Task: estimate the HSE06 on r²SCAN geometries result for a Zn atom (bonded to 5 O; 2.64 Å from the defect) at interstitial H (charge +1; as a hydroxyl; nearest metals Zn at 2.4 Å, Zn at 2.5 Å, Zn at 2.5 Å, Zn at 2.6 Å and Zn at 2.8 Å) in amorphous Ga-Zn mixed oxide with a molar Ga-to-Zn ratio of 1:5 (remark: such values missed their lab check; a learned potential made the glass; includes a lasting rearrangement of the glass).
Answer: ⁶⁷Zn NMR quadrupolar coupling parameter C_Q 10.5 MHz